Calculated properties

r2SCAN run on Rh6CuZn5 (space group Immm, No. 71) finished: interband ε2 at 0.5 eV = 98, interband ε2 at 0.75 eV = 37, interband ε2 at 1 eV = 18, interband ε2 at 1.25 eV = 12, interband ε2 at 1.5 eV = 10, interband ε2 at 2 eV = 11